Q: What does HSE06 ΔSCF on r2SCAN+rVV10 geometries give for an N atom (in C8H26N4Zr; bonded to H, 2 C and Zr; donating an H bond to O) of reacted Zr(NMe2)4 (turned into C8H26N4Zr (with H2 from the slab, on O)) on α-cristobalite SiO2 (101) with silanol number αOH = 4.9 nm⁻² (single silanols) (surface coverage 0.61 nm⁻²) (remark: not checked against measurements; other products may be lower)?
A: The N 1s binding energy shift with respect to N bound to 2 C and one Zr in gas-phase TDMAZr is 1.85 eV.